DFT results

crystal	theory	remark	result
F-43m GaP(110) on Fd-3m La2Zr2O7(110)	r2SCAN+rVV10	-	W_sep 0.888 J/m^2; shortest interatomic distance across the interface 1.92 angstrom; interface dipole barrier 1.79 eV
tetragonal PbTiO3(100) on top of Ge(110), fit 2	r2SCAN+rVV10	-	W_sep 0.724 J/m^2; shortest interatomic distance across the interface 1.91 angstrom; interface dipole barrier -0.255 eV
NiGe(001) on top of AgInTe2(001)	r2SCAN+rVV10	this method failed a lab check: work of separation	W_sep 1.32 J/m^2
CsCl(110) on top of La2SiO5(010)	r2SCAN+rVV10	-	W_sep 0.461 J/m^2; shortest interatomic distance across the interface 2.76 angstrom; interface dipole barrier -0.837 eV
BaSrTi2O6(110) [perovskite (100)] on top of InGaN2(100) [wurtzite (11-20)]	r2SCAN+rVV10	-	W_sep 2.74 J/m^2; shortest interatomic distance across the interface 1.97 angstrom; interface dipole barrier 0.233 eV
MoSe2(0001) on top of Ar(111)	r2SCAN+rVV10	-	W_sep 0.146 J/m^2; shortest interatomic distance across the interface 3.83 angstrom; interface dipole barrier 0.0746 eV
Au(111) on top of monoclinic HfZrO4(001) [ferroelectric hafnia (100)], fit 3	r2SCAN+rVV10	this method failed a lab check: work of separation	W_sep 0.709 J/m^2
BaMg2As2(0001) on top of Nd2O2Te(103)	r2SCAN+rVV10	-	W_sep 1.04 J/m^2; shortest interatomic distance across the interface 1.92 angstrom; interface dipole barrier 0.195 eV
Sr3P4(100) on top of LaLuO3(100)	r2SCAN+rVV10	-	W_sep 0.934 J/m^2; shortest interatomic distance across the interface 2.49 angstrom; interface dipole barrier 1.39 eV
Ag3Sn(001) on top of cubic TaN(100)	r2SCAN+rVV10	-	W_sep 1.42 J/m^2; shortest interatomic distance across the interface 2.88 angstrom; CPD 1.41 eV
V2B3(010) on top of FeAs2(101)	r2SCAN+rVV10	this method failed a lab check: work of separation	W_sep 4.11 J/m^2
TbN(100) on top of monoclinic BiVO4(010)	r2SCAN+rVV10	-	W_sep 1.23 J/m^2; shortest interatomic distance across the interface 2.37 angstrom; interface dipole barrier -1.11 eV
Re(0001) on top of LaSb(100)	r2SCAN+rVV10	-	W_sep 2.26 J/m^2; shortest interatomic distance across the interface 2.79 angstrom; CPD 1.27 eV
HgCdTe2(100) [zincblende (110)] on top of BeF2(10-11)	r2SCAN+rVV10	-	W_sep 0.513 J/m^2; shortest interatomic distance across the interface 2.26 angstrom; interface dipole barrier -1.76 eV
P4/mbm Hf3Si2(100) on Pnnm CaCl2(010)	r2SCAN+rVV10	this method failed a lab check: work of separation	W_sep 0.772 J/m^2
ZnCN2(110) on top of InP(110)	r2SCAN+rVV10	-	W_sep 0.735 J/m^2; shortest interatomic distance across the interface 2.28 angstrom; interface dipole barrier 0.737 eV
Nb4AlC3(0001) on top of cubic CuI(111)A	r2SCAN+rVV10	this method failed a lab check: work of separation	W_sep 1.76 J/m^2
GdScO3(100) on top of GaP(110)	r2SCAN+rVV10	-	W_sep 1.42 J/m^2; shortest interatomic distance across the interface 1.92 angstrom; interface dipole barrier -1.22 eV
YNiSb(100) on top of La2SiO5(010)	r2SCAN+rVV10	-	W_sep 0.901 J/m^2; shortest interatomic distance across the interface 1.91 angstrom; interface dipole barrier 0.898 eV
SiC(110) [F-43m] on top of Si(110)	r2SCAN+rVV10	-	W_sep 3.34 J/m^2; shortest interatomic distance across the interface 1.88 angstrom; interface dipole barrier -0.104 eV
V3Sn(100) on top of NdS(100), fit 2	r2SCAN+rVV10	-	W_sep 1.78 J/m^2; shortest interatomic distance across the interface 2.32 angstrom; CPD 1.37 eV
SrHBr(001) on top of PbS(100)	r2SCAN+rVV10	-	W_sep 0.337 J/m^2; shortest interatomic distance across the interface 3.21 angstrom; interface dipole barrier 0.0474 eV
P63/mmc C(0001) on I4/mmm WSi2(101)	r2SCAN+rVV10	-	W_sep 0.397 J/m^2; shortest interatomic distance across the interface 3.39 angstrom; CPD -1.00 eV
Zr(10-10) on top of SrSn(010)	r2SCAN+rVV10	-	W_sep 1.71 J/m^2; shortest interatomic distance across the interface 3.01 angstrom; CPD 1.72 eV